Computed values

| compound | space group | system | method | remark | result |
|---|---|---|---|---|---|
| 4H-carborundum | #186 | carbon-on-silicon antisite defect complexed with oxygen incorporated on the carbon sublattice, 4H polytype, charge +2, Cs symmetry, local vibrational mode: the 2nd highest of 2 | PBEsol at r2SCAN's lattice | may lie within the host's longitudinal optical band | harmonic wavenumber 1027 1/cm |
| one Ni atom on free-standing graphene with a four-atom hole (one C and its three neighbours) whose 6 rim atoms each carry one H | - | - | rev-vdW-DF2 on r2SCAN+rVV10 geometries | the same calculation in r2SCAN+rVV10 missed its lab check | −ΔE_ads at the most stable site, relative to the free atom 2.68 eV; transition-state energy for penetration relative to the free atom -2.14 eV; most favourable site energy, adatom on the perfect sheet taken as zero -1.17 eV; ETS for penetration vs. adatom on the pristine sheet -0.63 eV |